Formula  Case  Theory  Remark  Thermodynamically stable charge state with E_F at the 4H-SiC valence band maximum [e]  q at E_F = E_CBM (4H-SiC) [e]
interstitial O near the interface of SiO2 with the polar 4H-SiC faces, (0001) and (000-1)  3.9 Å into the amorphous SiO2 from interface 2, the C face, (000-1), of 4H-SiC against SiO2, bonded to 2 Si at charge 0, bonded to 2 Si at charge -2  HISS  one site in one model; shallow levels aren't counted; includes a wider rearrangement of the stack; its rebonding leaves an atom further out short of a bond; the defect moves or rebonds away from this site; its depth differs with its charge  0.00  -2